First-principles data

[PBE] MnP-type zirconium monotelluride(010) surface (#62), 5.7 Å thick film: surface energy σ = 0.89 J/m²
[PBE+D3(BJ)] LiMgAs(100) surface (#129), 7.9 Å thick film (remark: doubtful: it includes the strain energy of another functional's geometry): surface energy σ = 1.09 J/m²
[PBE] low cristobalite (silicon dioxide), (001) slab, 7.0 Å thick film (remark: doubtful: it includes the strain energy of another functional's geometry): surface energy σ = 1.90 J/m² [experiment: SiO2 (amorphous, fused silica): mean surface energy = 0.3 J/m² (approximate, solid-vapour)]
[PET-OMat-S+D3(BJ) (machine-learned potential)] CaMg2Bi2(0001) surface (#164), 7.6 Å thick film: surface energy σ = 0.70 J/m²
[SevenNet-0 (machine-learned potential)] wurtzite zinc telluride(10-10) surface, 14.8 Å thick film: surface energy σ = 0.20 J/m² [experiment: ZnTe (F-43m): surface energy = 0.56 J/m² ((110) face, fracture energy, fracture experiments)]
[SevenNet-0 (machine-learned potential)] CrVO4 (I41md), (110) surface, 6.8 Å film: surface energy σ = 0.61 J/m²
[PBE] CoAg (R-3m), (11-20) surface, 5.4 Å film: surface energy σ = 1.10 J/m²
[PBE] rhombohedral Al4C3 (R-3m), (10-11) surface, 5.8 Å film: surface energy σ = 1.45 J/m²
[PBE] NbSiC2 (P63mc), (11-20) surface, 6.4 Å film (remark: doubtful: it includes the strain energy of another functional's geometry): surface energy σ = 1.53 J/m²
[RPBE] Al2PAs(11-20) surface (#160), 11.8 Å thick film (remark: doubtful: it includes the strain energy of another functional's geometry): surface energy σ = 0.67 J/m²
[r2SCAN] Al3Sn(100) surface (#139), 4.3 Å thick film (remark: doubtful: it includes the strain energy of another functional's geometry): surface energy σ = 0.60 J/m²
[PBEsol] C54 titanium disilicide(001) surface, 4.2 Å thick film: surface energy σ = 2.07 J/m²
[PBE] LuOs2Si2(100) surface (#139), 6.2 Å thick film (remark: doubtful: it includes the strain energy of another functional's geometry): surface energy σ = 2.48 J/m²
[PET-OMat-S (machine-learned potential)] Pb4GeSeTe4 (R3m), (11-20) surface, 4.4 Å film: surface energy σ = 0.14 J/m²
[PBEsol] HfMoN2(11-20) surface (#187), 4.5 Å thick film: surface energy σ = 1.83 J/m²
[PBEsol] VMn2Si (Fm-3m), (110) surface, 5.9 Å film (remark: doubtful): surface energy σ = 2.98 J/m²